DFT results

a-InGaZnO (In:Ga:Zn = 5:1:3), O atom (bonded to 2 In and 2 Zn; 2.39 Å from the defect) at interstitial H (charge -1; as H on metal; nearest metals In at 1.8 Å, In at 2.1 Å, Zn at 2.3 Å, In at 3.2 Å and In at 3.3 Å) | HSE06 on r2SCAN geometries (remark: such values missed their lab check; a learned potential made the glass; usually not the lowest form at this charge; includes a lasting rearrangement of the glass) | ¹⁷O C_Q 2.02 MHz
an extra Ge atom in amorphous Ti37Al27C36, relaxed from the largest voids, mean over sites | r2SCAN (remark: a learned potential made the glass) | m_Ge at the local minimum 0.0 μ_B | nearest-neighbor distance of Ge in the relaxed structure 2.33 angstrom